Compound; Space group; Functional; Remark; Result
rhombohedral Zn₃Al₂Se₆; R3; HSE06; -; "calculated minimum direct band gap 2.85 eV; calculated SOC-corrected band gap 2.78 eV"
orthorhombic ordered K₀.₅Li₀.₅AgCl₂; I222; HSE06; -; "calculated minimum direct band gap 3.84 eV; calculated SOC-corrected band gap 2.71 eV"
monoclinic CsK₄ReO₆; C2/m; HSE06; -; "calculated minimum direct band gap 3.78 eV; calculated SOC-corrected band gap 3.62 eV; calculated SOC-corrected minimum direct gap 3.72 eV"
AuPO4; C2/c; GW (G₀W₀@r²SCAN); -; "calculated minimum direct band gap 4.26 eV; quasi-particle pole strength at the valence band top 0.75; Z factor at the conduction band edge 0.77; calculated SOC-corrected band gap 4.30 eV; calculated SOC-corrected minimum direct gap 4.30 eV"
rhombohedral K₃Tl₃PbBr₈; R3̄m; HSE06; -; "calculated minimum direct band gap 4.34 eV; calculated SOC-corrected band gap 3.73 eV; calculated SOC-corrected minimum direct gap 3.93 eV"
orthorhombic FrPd₂F₅; Imma; HSE06; -; calculated minimum direct band gap 2.73 eV
monoclinic Cs₂HoYSe₄; P2/m; r²SCAN+rVV10; 4f levels left out; calculated minimum direct band gap 2.11 eV
orthorhombic LiC₄PN₄F₂; Pbcm; HSE06; -; "calculated minimum direct band gap 7.42 eV; calculated SOC-corrected band gap 7.42 eV"
AcAg2BS4; I222; r2SCAN; -; "calculated minimum direct band gap 1.01 eV; calculated SOC-corrected band gap 1.02 eV"
Al4SnS7; Pc; HSE06; -; "calculated minimum direct band gap 3.88 eV; calculated SOC-corrected band gap 3.65 eV; calculated SOC-corrected minimum direct gap 3.85 eV"
orthorhombic Rb₂KCaBr₅; Immm; HSE06; -; "calculated minimum direct band gap 4.88 eV; calculated SOC-corrected band gap 4.82 eV"
cubic KCdF3; Pm-3m; HSE06; -; "calculated minimum direct band gap 7.07 eV; calculated SOC-corrected band gap 5.10 eV"
monoclinic Rb₂PbCeSe₄; P2/m; HSE06; -; "calculated minimum direct band gap 1.26 eV; calculated SOC-corrected band gap 1.12 eV; calculated SOC-corrected minimum direct gap 1.16 eV"
monoclinic La₂HgOsO₈; C2/m; HSE06; -; "calculated minimum direct band gap 2.09 eV; calculated SOC-corrected band gap 1.85 eV; calculated SOC-corrected minimum direct gap 2.00 eV"
monoclinic KBa₂ReN₄; P2₁; HSE06; -; "calculated minimum direct band gap 3.66 eV; calculated SOC-corrected band gap 3.64 eV; calculated SOC-corrected minimum direct gap 3.66 eV"
triclinic C₆H₃ONCl₄; P1̄; HSE06; -; "calculated minimum direct band gap 3.35 eV; calculated SOC-corrected band gap 3.15 eV"
tetragonal RbPbIBr₂; P4/mbm; HSE06; -; "calculated minimum direct band gap 2.14 eV; calculated SOC-corrected band gap 1.28 eV; calculated SOC-corrected minimum direct gap 1.28 eV"
orthorhombic TlSr₂FeO₅; Cmc2₁; r²SCAN+U; -; "calculated minimum direct band gap 1.93 eV; calculated SOC-corrected band gap 1.85 eV"
orthorhombic Ca₂NbN₃; Cmc2₁; HSE06; -; "calculated minimum direct band gap 3.91 eV; calculated SOC-corrected band gap 3.84 eV"
triclinic C₁₄H₈Br₆; P1̄; HSE06; -; "calculated minimum direct band gap 3.26 eV; calculated SOC-corrected band gap 3.20 eV"
tetragonal SbCl₄F; I4̄; r²SCAN+rVV10; -; "calculated minimum direct band gap 1.93 eV; calculated SOC-corrected band gap 1.90 eV"
LiCdWF8; I-4; r²SCAN+U; -; "calculated minimum direct band gap 3.36 eV; calculated SOC-corrected band gap 3.29 eV"
orthorhombic FeGeOTe; P2₁2₁2₁; HSE06; -; "calculated minimum direct band gap 0.20 eV; calculated SOC-corrected band gap 0.15 eV"
Cs3TlMo2O8; P-3m1; HSE06; -; "calculated minimum direct band gap 5.14 eV; calculated SOC-corrected band gap 4.87 eV; calculated SOC-corrected minimum direct gap 4.88 eV"